First-principles data

(010)-oriented monoclinic CuAl$_3$ surface (C2/m, No. 12), 6.9 Å film / DFT (PBE) (remark: doubtful: it includes the strain energy of another functional's geometry) / γ$_{surf}$ 0.98 J m-2
(101)-oriented tetragonal bismuth oxyselenide surface (I4/mmm, No. 139), 3.7 Å film / optB88-vdW (remark: doubtful: it includes the strain energy of another functional's geometry) / γ$_{surf}$ 0.60 J m-2
(100)-oriented orthorhombic V$_3$B$_4$ surface (Immm, No. 71), 7.4 Å film / DFT (PBE) (remark: doubtful: it includes the strain energy of another functional's geometry) / γ$_{surf}$ 3.80 J m-2
(001)-oriented rutile-type silicon(IV) oxide surface, 9.4 Å film / BKS (force field) / γ$_{surf}$ 4.34 J m-2; vs experiment: SiO2 (amorphous): mean surface energy 0.259 J/m² (296 K, surface enthalpy, dried precipitated silica gel, heat of solution calorimetry)
(001)-oriented monoclinic Al$_2$Cu surface (C2/m, No. 12), 13.5 Å film / DFT (PBEsol) (remark: doubtful: it includes the strain energy of another functional's geometry) / γ$_{surf}$ 0.88 J m-2
(100)-oriented alpha-magnesium dihydride surface (P4$_2$/mnm, No. 136), 13.5 Å film / PBE+D3(BJ) (remark: doubtful: it includes the strain energy of another functional's geometry) / γ$_{surf}$ 0.83 J m-2
MgPt2Al (P21), (001) surface, 5.0 Å film / DFT (PBEsol) / γ$_{surf}$ 1.37 J m-2
AgCuS (Cmcm), (100) surface, 5.8 Å film / DFT (PBE) / γ$_{surf}$ 0.33 J m-2
(100)-oriented orthorhombic ordered Ge$_{0.5}$Si$_{0.5}$O$_2$ surface (Pmn2$_1$, No. 31), 8.3 Å film / MACE-MPA-0 (machine-learned potential) / γ$_{surf}$ 1.96 J m-2
(11$\bar{2}$0)-oriented rhombohedral AuAlTe$_2$ surface (R3m, No. 160), 8.9 Å film / DFT (PBEsol) / γ$_{surf}$ 0.08 J m-2
(110)-oriented orthorhombic ordered W$_{0.5}$Mo$_{0.5}$Si$_2$ surface (Cmme, No. 67), 7.8 Å film / rev-vdW-DF2 (remark: doubtful: it includes the strain energy of another functional's geometry) / γ$_{surf}$ 2.75 J m-2
(110)-oriented zinc-blende gallium monoarsenide surface, 12.2 Å film / Tersoff (force field) / γ$_{surf}$ 0.92 J m-2; vs experiment: surface energy 0.86 J/m² (zinc-blende, (110) face)
TiAl2 (Cmmm), (100) surface, 3.9 Å film / DFT (PBE) (remark: doubtful: it includes the strain energy of another functional's geometry) / γ$_{surf}$ 1.82 J m-2
WGeSi (I4mm), (110) surface, 6.9 Å film / PET-OMat-S (machine-learned potential) / γ$_{surf}$ 1.74 J m-2
(11$\bar{2}$0)-oriented trigonal Y$_3$Si$_2$I surface (P$\bar{3}$m1, No. 164), 8.3 Å film / DFT (PBEsol) / γ$_{surf}$ 1.20 J m-2
(001)-oriented cubic elemental iron surface (Fm$\bar{3}$m, No. 225), 18.7 Å film / DFT (PBEsol) (remark: doubtful) / γ$_{surf}$ 3.79 J m-2; vs experiment: Fe (bcc, Im-3m): mean surface energy 2.1 J/m²
KCNS (Pbcm), (010) surface, 6.6 Å film / DFT (PBE) (remark: doubtful: it includes the strain energy of another functional's geometry) / γ$_{surf}$ 0.14 J m-2
(010)-oriented orthorhombic Ca$_2$GaSn surface (Amm2, No. 38), 6.8 Å film / DFT-LDA (remark: doubtful: it includes the strain energy of another functional's geometry) / γ$_{surf}$ 0.97 J m-2
(001)-oriented B1 columbium carbide surface, 17.9 Å film / r2SCAN meta-GGA (remark: doubtful: it includes the strain energy of another functional's geometry) / γ$_{surf}$ 1.43 J m-2; vs experiment: NbC (Fm-3m): mean surface energy 2.35 J/m²
(0001)-oriented hcp elemental lead surface (P6$_3$/mmc, No. 194), 11.7 Å film / optB88-vdW / γ$_{surf}$ 0.39 J m-2; vs experiment: Pb (Fm-3m): mean surface energy 0.56 J/m² (generally measured just below the melting point)
(100)-oriented orthorhombic chromium(III) tantalate surface (Cmmm, No. 65), 12.9 Å film / DFT (PBEsol) / γ$_{surf}$ 1.58 J m-2
(10$\bar{1}$0)-oriented trigonal Mo$_3$CrN$_4$ surface (P$\bar{3}$m1, No. 164), 7.3 Å film / SevenNet-l3i5 (machine-learned potential) / γ$_{surf}$ 1.91 J m-2
(100)-oriented tetragonal ordered Hf$_{0.5}$Ti$_{0.5}$O$_2$ surface (P$\bar{4}$2$_1$m, No. 113), 4.7 Å film / MACE-MPA-0 (machine-learned potential) / γ$_{surf}$ 0.79 J m-2
(110)-oriented B2 nickel monoaluminide surface (Pm$\bar{3}$m, No. 221), 6.1 Å film / DFT (PBEsol) (remark: doubtful: it includes the strain energy of another functional's geometry) / γ$_{surf}$ 1.85 J m-2
(101)-oriented β-elemental tin surface (I4$_1$/amd, No. 141), 14.2 Å film / DFT (PBE) / γ$_{surf}$ 0.37 J m-2; vs experiment: Sn (I41/amd): mean surface energy 0.685 J/m² (in Sn vapour, wire stretching)
cubic Ag2O (Pn-3m), (111) surface, 8.2 Å film / r2SCAN meta-GGA (remark: doubtful: it includes the strain energy of another functional's geometry) / γ$_{surf}$ 0.64 J m-2
CsKBr2 (R-3m), (11-20) surface, 7.5 Å film / SCAN (remark: doubtful: it includes the strain energy of another functional's geometry) / γ$_{surf}$ 0.22 J m-2
(010)-oriented monoclinic CaZrCo$_4$Si$_4$ surface (C2/m, No. 12), 3.8 Å film / DFT (PBEsol) / γ$_{surf}$ 2.26 J m-2
(001)-oriented orthorhombic Ru$_2$Rh surface (Cmcm, No. 63), 10.7 Å film / r2SCAN meta-GGA (remark: doubtful: it includes the strain energy of another functional's geometry) / γ$_{surf}$ 2.69 J m-2
(10$\bar{1}$0)-oriented rhombohedral MgAl surface (R$\bar{3}$m, No. 166), 6.1 Å film / MACE-MPA-0 (machine-learned potential) / γ$_{surf}$ 0.73 J m-2
alpha-cristobalite GeO2 (P41212), (001) surface, 7.3 Å film / LAK (remark: doubtful: it includes the strain energy of another functional's geometry) / γ$_{surf}$ 1.68 J m-2
(010)-oriented orthorhombic ScZrGa$_2$Ge$_2$ surface (Amm2, No. 38), 5.8 Å film / r2SCAN+SOC (remark: doubtful: it includes the strain energy of another functional's geometry) / γ$_{surf}$ 1.25 J m-2